Calculated properties

Be4SiAs2Se3 in I-4m2 | r2SCAN meta-GGA | density 4.18 g/cm³ | energy above competing phases 11 meV/atom | cohesive energy 3.99 eV/atom
Pb2MgWO6 in Pnma | r2SCAN meta-GGA | density 9.14 g/cm³ | energy above competing phases -4 meV/atom | cohesive energy 5.34 eV/atom; vs experimental value: Pb2MgWO6 (C2221): density = 9190 kg/m³, or 9.19 g/cm³
As4 Cu1 Ga1 Si2 in I-4, tetragonal | r2SCAN meta-GGA | density 4.83 g/cm³ | energy above competing phases -13 meV/atom | cohesive energy 3.65 eV/atom
K1 Ni4 O8 in I4/m, tetragonal | r2SCAN+U | density 5.17 g/cm³ | energy above competing phases 67 meV/atom | states at Fermi level 0.28 per eV per atom
O5 Re1 Y2 in I4/m, tetragonal | r2SCAN meta-GGA | density 7.04 g/cm³ | energy above competing phases 13 meV/atom | cohesive energy 6.82 eV/atom
As1 Pt1 Sc1 in F-43m, cubic | r2SCAN meta-GGA | density 9.06 g/cm³ | energy above competing phases 9 meV/atom | states at Fermi level 0.00 per eV per atom
Bi2 In1 K3 in Ibam, orthorhombic | r2SCAN+rVV10 | density 4.40 g/cm³ | energy above competing phases 8 meV/atom | cohesive energy 2.23 eV/atom
Bi17As2 in R3 | r2SCAN+rVV10 | density 9.45 g/cm³ | energy above competing phases 22 meV/atom | cohesive energy 2.59 eV/atom | states at Fermi level 0.07 per eV per atom
Hg4 Nb3 O10 Sr2 in Cmmm, orthorhombic | r2SCAN+rVV10 | density 7.63 g/cm³ | energy above competing phases 56 meV/atom | cohesive energy 5.34 eV/atom | states at Fermi level 0.08 per eV per atom
Al1 Ca2 Fe6 O24 Ta1 Ti6 in R-3, rhombohedral | r2SCAN+U | density 5.15 g/cm³
In6 O12 Re1 in R-3, rhombohedral | r2SCAN meta-GGA | density 7.57 g/cm³ | energy above competing phases 42 meV/atom | cohesive energy 4.71 eV/atom
Ag1 Cu2 O12 Sr2 V3 in C2/c, monoclinic | r2SCAN+U | density 4.64 g/cm³ | energy above competing phases 70 meV/atom
MgO2 in Pbca | r2SCAN meta-GGA | density 3.28 g/cm³ | energy above competing phases 136 meV/atom | cohesive energy 4.32 eV/atom; vs experimental value: MgO2 (Pa-3): density = 3.3 g/cm³, cohesive energy = 303.6 kcal/mol (single crystal, atomization enthalpy at 298.15 K)
Ac1 Al2 La1 O6 in Fm-3m, cubic | r2SCAN meta-GGA | density 7.65 g/cm³ | energy above competing phases 7 meV/atom | cohesive energy 6.77 eV/atom
O3 Pb2 Tl2 in I213, cubic | r2SCAN meta-GGA | density 7.31 g/cm³ | energy above competing phases 45 meV/atom | cohesive energy 3.57 eV/atom
RbCuSe4 in P212121 | r2SCAN+rVV10 | density 4.85 g/cm³ | energy above competing phases -5 meV/atom | cohesive energy 3.12 eV/atom
B1 Sn1 Ti2 in P63/mmc, hexagonal | r2SCAN meta-GGA | density 5.85 g/cm³ | energy above competing phases 122 meV/atom | cohesive energy 5.24 eV/atom | states at Fermi level 0.34 per eV per atom
Na3SrO in P4/nmm | r2SCAN meta-GGA | density 2.00 g/cm³ | energy above competing phases 40 meV/atom | cohesive energy 2.72 eV/atom | states at Fermi level 0.29 per eV per atom
Ca1 O4 Sc7 in R3m, rhombohedral | r2SCAN meta-GGA | density 3.62 g/cm³ | energy above competing phases 156 meV/atom | cohesive energy 5.47 eV/atom | states at Fermi level 0.47 per eV per atom
AlW6O15F6 in R-3 | r2SCAN meta-GGA | density 6.40 g/cm³ | energy above competing phases -13 meV/atom | cohesive energy 6.16 eV/atom | states at Fermi level 0.16 per eV per atom
Cu3 Ge18 O32 in Pm, monoclinic | r2SCAN meta-GGA | density 6.30 g/cm³ | energy above competing phases 46 meV/atom | cohesive energy 4.85 eV/atom | states at Fermi level 0.04 per eV per atom
B9 Ca1 Cr1 Na2 P15 Re2 in Cm, monoclinic | HSE06 hybrid DFT | density 4.36 g/cm³ | energy above competing phases 96 meV/atom
Ta2V4O9 in P-3c1 | r2SCAN+U | density 7.03 g/cm³ | energy above competing phases -9 meV/atom
Na1 S2 Sn1 in Fd-3m, cubic | r2SCAN+rVV10 | density 3.98 g/cm³ | energy above competing phases 98 meV/atom | cohesive energy 3.50 eV/atom | states at Fermi level 0.56 per eV per atom